Simulation summary

crystal & space group & experiment & method & result \\
\hline
C$_{9}$H$_{8}$MnO$_{6}$ & P2$_{1}$ & - & r2SCAN+rVV10 & EFG V$_{zz}$ (Mn) 2.04 ×10²¹ V/m²; asymmetry parameter η of the Mn EFG tensor 0.56; modulus of the manganese nuclear quadrupole coupling e²Qq/h 16.3 MHz; max. NQR freq. (Mn) 4.62 MHz \\
beta-MoSi$_{2}$ & P6$_{2}$22 & MoSi2 (I4/mmm): bulk modulus = 210 GPa & DFT-r2SCAN & B$_{0}$ 222 GPa \\
LiAc$_{2}$PtO$_{6}$ & P2$_{1}$/c & - & DFT-r2SCAN & EFG V$_{zz}$ (Li) 0.05 ×10²¹ V/m²; asymmetry parameter η of the Li EFG tensor 0.72; modulus of the lithium nuclear quadrupole coupling e²Qq/h 0.049 MHz; max. NQR freq. (Li) 0.027 MHz; EFG V$_{zz}$ (Ac) -11.9 ×10²¹ V/m²; asymmetry parameter η of the Ac EFG tensor 0.47 \\
Ti$_{3}$RuSe$_{6}$ & R$\bar{3}$ & - & DFT-r2SCAN & ħω_p 2.02 eV; square root of the mean-square Fermi velocity 2.44 ×10⁵ m/s; figure of merit ρ$_{0λ}$ 31.1 ×10⁻¹⁶ Ω m²; ω$_{p}$,min 1.64 eV; max. plasma freq. 2.18 eV; electrical resistivity times electron mean free path (ρ·λ) for transport along the best axis 26.6 ×10⁻¹⁶ Ω m² \\